Computed values

formula; system; functional; remark; infrared intensity (per cell, field normal to the surface) [km/mol]
α-cristobalite SiO2(101) with 4.9 single silanols per nm²; band of the umbrella of CH3 bonded to Si (3 modes per cell) at the reacting site before the step O-SiMe3* + ZrCl4 → O-ZrCl3* + SiMe3Cl (earlier: SiMe3(NMe2) binds at O-H and loses NMe2 as HNMe2), 1.6 nm² cell; rev-vdW-DF2; not checked against measurements; 17
clean (2 × 1) Si(001) surface; band of the antisymmetric deformation of SnH3 bonded to Ge (2 modes per cell) at the reacting site after the step SnH4(g) → SnH3* + H* (at neighbouring atoms of two dimers in one row (bare Ge and bare Ge)), 2.4 nm² supercell; rev-vdW-DF2; "not checked against measurements; the product may have lower forms"; 2.7